Calculated properties

clean p(2×2) Si(100) with tilted (buckled) surface dimers and adsorbed SiH$_{3}$ (coverage 0.85 per nm², intact) was studied in RPBE-D3//r2SCAN+rVV10 (remark: the same calculation in r2SCAN+rVV10 missed its lab check; at best metastable, as a reacted form is lower in r2SCAN+rVV10), where its E$_{ad}$ (negative values indicate attraction to the surface) equals -2.52 eV.
Within RPA+rSE@PBEsol//r2SCAN+rVV10, H$_{2}$S adsorption on clean P4_2/mnm TiO$_{2}$(110) (coverage 0.87 per nm², intact) (remark: this method missed its lab check; depends on the slab's thickness) is found to have an E$_{ad}$ (negative values indicate attraction to the surface) of -0.93 eV.